Calculated properties

| formula | space group | functional | remark | result |
|---|---|---|---|---|
| barium copper arsenide (BaCu2As2) | P4/mmm, tetragonal | r²SCAN | - | g(E_F) 0.38 per eV per atom |
| CuAu2F8 | P-1 | HSE06 | - | largest absolute integrated magnetization in any Cu atomic sphere 0.82 μ_B |
| Y-Rh-Pt compound Y8RhPt5 | I-4, tetragonal | r²SCAN | - | incompressibility 88 GPa |
| Ti-Ni-Pd compound TiNi2Pd | P4/mmm, tetragonal | r²SCAN | - | average net Bader charge per Ti atom 1.51 e; average net Bader charge per Ni atom -0.35 e; average net Bader charge per Pd atom -0.80 e |
| Ba-Ir-Al compound Ba2Ir2Al3 | C2/m, monoclinic | r²SCAN | metallic, and in good metals electrons carry most of the heat | Pugh ratio (K/G) 2.11; longitudinal elastic wave velocity (v_l) 4.02 km/s; v_t 2.17 km/s; Debye-averaged speed of sound 2.42 km/s; Θ_D 252 K; κ_L,min 0.57 W/m·K |
| cesium neptunium oxide (Cs2NpO4) | I4/mmm, tetragonal | r²SCAN | - | CBM effective mass 2.30 m_e |
| cesium vanadium iodide (CsVI3) | P6_3/mmc, hexagonal | r²SCAN+U+rVV10 | - | first-order pressure coefficient of the electronic gap -51.9 meV/GPa; calculated derivative of the band gap with respect to ln V 0.85 eV; calculated hydrostatic deformation potential of the lowest direct gap (dE/d ln V) 0.86 eV; volume scaling exponent of the magnetic moment 0.07; bulk modulus under hydrostatic loading 16.5 GPa |
| Sc2GeO5 | C2/c, monoclinic | HSE06 | - | calculated minimum direct band gap 6.11 eV; bandgap calculated with spin–orbit coupling (SOC) 6.11 eV |
| vanadium gallium silicide (V6GaSi) | Amm2, orthorhombic | r²SCAN | - | shear modulus G 92.1 GPa; Young's modulus (Y) 235 GPa; Poisson's ratio 0.27; crystal density 6.33 g/cc; bulk modulus under hydrostatic loading 173 GPa; A^U 0.32 |
| Hf-Zn-Ga compound Hf4Zn3Ga | Pmmm, orthorhombic | r²SCAN | - | reflectance at 450 nm 51 %; reflectance at 550 nm 51 %; reflectance at 633 nm 53 %; reflectance at 650 nm 53 % |
| Mg-Zr-Pd compound Mg2ZrPd | Cmcm, orthorhombic | r²SCAN | - | g(E_F) 0.61 per eV per atom |
| strontium hafnium sulfide (SrHfS3) | Pmc2_1, orthorhombic | r²SCAN | - | m*_DOS (electrons) 0.82 m_e; electron effective density of states (Nc) at room temperature 1.9e+19 per cm³; energy offset of the second conduction band from the first 0.00 eV; m_h* 0.57 m_e; hole density-of-states effective mass 1.7 m_e; effective valence band density of states (300 K) 5.6e+19 per cm³ |
| Ba-Au-In-Sn compound Ba2AuIn3Sn4 | P-4m2, tetragonal | r²SCAN | - | electric field gradient V_zz at Ba -1.81 ×10²¹ V/m²; Ba-site field-gradient asymmetry parameter 0.55; absolute value of the nuclear quadrupole coupling constant of barium 10.3 MHz; highest nuclear quadrupole resonance frequency of barium 5.41 MHz |
| RhIrZnIn | F-43m | r²SCAN | - | E_f -0.34 eV/atom |
| Ir-Pt-Ga compound IrPtGa2 | P4/mmm, tetragonal | r²SCAN | - | shortest Ir–Ga bond length 2.62 Å; shortest Pt–Ga bond length 2.73 Å |
| TlInP2S6 | P-1, triclinic | r²SCAN+rVV10 | - | m_h* (21° from b*) 0.68 m_e; hole effective mass at 3° from [1−11] 1.3 m_e; m* of holes at 30° from the a-axis 4.8 m_e |
| strontium protactinium selenide (Sr2PaSe4) | Pbam, orthorhombic | r²SCAN+rVV10 | - | formation energy relative to the convex hull 20 meV atom⁻¹; E_coh 5.14 eV/atom; crystal density 5.64 g/cc; ΔE_f with SOC -2.054 eV/atom |
| cesium bismuth hydride (Cs4BiH) | C2/c, monoclinic | r²SCAN+rVV10 | - | average net Bader charge per Cs atom 0.65 e; average net Bader charge per Bi atom -1.83 e; average net Bader charge per H atom -0.76 e |
| Sr-Ag-Ga compound SrAg10Ga2 | Fmmm, orthorhombic | r²SCAN | - | Sr 4d contribution to N(E_F) in states per eV per Sr atom 0.41; Ag 4d contribution to N(E_F) in states per eV per Ag atom 0.042; Ga 4s contribution to N(E_F) in states per eV per Ga atom 0.068; Ga 4p contribution to N(E_F) in states per eV per Ga atom 0.43 |
| hafnium zirconium zinc nitride (Hf2ZrZnN) | Cmcm, orthorhombic | r²SCAN | - | elastic stiffness constant C11 295 GPa; elastic stiffness constant C12 107 GPa; elastic stiffness constant C13 89.5 GPa; elastic stiffness constant C22 247 GPa; elastic stiffness constant C23 87.3 GPa; elastic stiffness constant C33 292 GPa |
| Ba5Mg2Sb5F | Cmcm | HSE06 | - | calculated E_gap 0.37 eV |
| PdH6C4O4 | P2_1/m, monoclinic | r²SCAN+rVV10 | - | shortest H–C bond length 1.09 Å; shortest C–O bond length 1.27 Å; shortest Pd–O bond length 2.01 Å |
| C8H12Br4 | P21/c | r²SCAN+rVV10 | - | shear modulus G 5.9 GPa; Young's modulus (Y) 15.2 GPa; Poisson's ratio 0.30; crystal density 2.52 g/cc; bulk modulus under hydrostatic loading 12.2 GPa; A^U 3.7 |
| C3H5BrN2O | P2_1/c, monoclinic | r²SCAN + spin-orbit coupling | - | spin splitting ΔE_VB 0.00 meV; valence-band spin-splitting strength α_v 0.00 eV Å; conduction band spin-splitting energy 0.00 meV; coefficient α of the linear-in-k spin splitting in the conduction band 0.00 eV Å |